Simulation summary

crystal	space group	case	method	remark	result
amorphous Ga-Zn-O with Ga:Zn = 2:1	-	O atom (bonded to 3 Zn; 2.79 Å from the defect) at an O vacancy (charge 0; the missing O was bonded to 1 Ga and 2 Zn; nearest metals Zn at 1.3 Å, Ga at 1.8 Å, Zn at 2.8 Å, Ga at 3.0 Å and Zn at 3.1 Å)	r2SCAN	such values missed their lab check; a learned potential made the glass; includes a lasting rearrangement of the glass	electric quadrupole coupling constant C_Q of the O-17 nucleus 4.46 MHz; electric field gradient asymmetry parameter 0.84
monoclinic AuAl	P21/m	jump of one matrix aluminum atom into an adjacent vacant aluminum site, migration between crystallographically equivalent 2e Al sites (shortest contact 2.59 Å, to Au), jump length 3.43 Å, jump vector [0, -1, 0] in units of the cell vectors, β = 92° setting	RPBE	not checked against measurements	saddle-point energy relative to the initial state 0.62 eV
interstitial carbon near the interfaces of SiO2 on the polar basal faces of 4H-SiC	-	d = 0.5 Å on the 4H-SiC side of interface 1 with SiO2, Si face (0001), bonding 2C+1Si (q = +2), 1C+3Si (q = -2)	HISS	one site in one model; the same calculation in HSE06 missed its lab check	effective Hubbard correlation energy U of the defect at charge +1 0.55 eV
c-elemental silicon	-	Au at a substitutional site next to an O interstitial, charge 0, spin 1/2, about Cs symmetry, nucleus: Si with 4 Si at 2.33 to 2.36 Å, 4.72 Å from the atom with the most spin, mean of 2 alike	DD-PBE0 on HSE06 geometries	-	spin-up minus spin-down electron count in the atom's Voronoi cell 0.016 electrons
the gas-phase dissociation HCOOMe⁻ (in loosely held pieces) → CH3OCO + H⁻	-	parent molecule: methyl formate	ωB97M-V//ωB97X-D3(BJ)	not checked against measurements; the ion is at best metastable	E_diss at 0 K 3.25 eV
CN adsorbed on the hydroxylated α-Al2O3 (0001) surface (15.3 bridging OH nm⁻²)	-	molecular adsorption, coverage 0.73 nm⁻²	RPBE-D3//r²SCAN+rVV10	not checked against measurements	Ead (negative values indicate attraction to the surface) -1.10 eV
amorphous indium gallium zinc oxide with an atomic ratio of In:Ga:Zn = 1:3:2	-	O atom (bonded to 2 Ga and 1 Zn at 1.80 to 2.18 Å), quenched structure 4, no defects	HSE06 on r²SCAN geometries	such values missed their lab check; a learned potential made the glass	electric quadrupole coupling constant C_Q of the O-17 nucleus 3.65 MHz
cubic gallium monoarsenide	F-43m	(110) antiphase boundary, slid off the ideal structure parallel to the fault plane, biaxially compressed by 2% in that plane, fault repeat distance 30 Å	HSE06 on r²SCAN geometries	not checked against measurements	theoretical band-gap shrinkage 0.321 eV; valence-band offset relative to the perfect crystal (positive when the edge is higher) 0.140 eV; CBM shift relative to the perfect crystal -0.182 eV; theoretical Eg without the fault 1.473 eV
amorphous InGaZnO4 of low density (5.24 g/cm³)	-	Ga atom (bonded to 4 O; 2.05 Å from the defect) at an O vacancy (charge +2; the missing O was bonded to 1 Ga and 3 Zn; nearest metals Zn at 1.8 Å, Ga at 2.0 Å, Zn at 2.8 Å, Zn at 2.8 Å and In at 3.5 Å)	r2SCAN	such values missed their lab check; a learned potential made the glass; includes a lasting rearrangement of the glass	⁷¹Ga quadrupole coupling constant (C_Q) 15.0 MHz; electric field gradient asymmetry parameter 0.88
Mg-doped wurtzite ZnO with Mg on 66.7% of cation sites	-	stress-free, Mg32Zn16O48 SQS supercell, one configuration	PBEsol	the same calculation in HSE06 missed its lab check	theoretical bandgap energy (counting any defect levels) 2.3 eV
gas-phase reaction WO(OEt)4 → WO(OEt)3 + OEt	-	-	ωB97M-V//PBE0-D3(BJ)	not checked against measurements; unsure, as CCSD(T) disagrees	bond dissociation enthalpy, ΔH_298 351.7 kJ mol⁻¹; Gibbs free energy of reaction at 298 K and 1 bar 289 kJ mol⁻¹; Gibbs free energy of reaction at 500 K and 1 bar 244 kJ mol⁻¹; Gibbs free energy of reaction at 700 K and 1 bar 200 kJ mol⁻¹
amorphous In-Ga-Zn oxide (In:Ga:Zn = 1:1:2)	-	O atom (neighbours Zn at 1.91 Å (which has 4 O), In at 2.05 Å (5 O), In at 2.26 Å (6 O)), defect-free, quenched sample 1, 1 eV broadening, energy scale calibrated to ZnO's measured peak	r²SCAN with half a core hole	such values missed their lab check; a learned potential made the glass	photon energy of the 5th of 5 absorption maxima at the oxygen K edge 546.7 eV